gas-phase dissociation PCl2(NHMe) → PCl(NHMe) + Cl / ωB97M-V//ωB97X-D3(BJ) (remark: not checked against measurements) / bond dissociation energy at 0 K: 3.58 eV
gas-phase dissociation MnCp(OH) → Mn(OH) + Cp / PBE0-D3(BJ)//ωB97X-D3(BJ) (remark: not checked against measurements) / bond dissociation energy at 0 K: 3.18 eV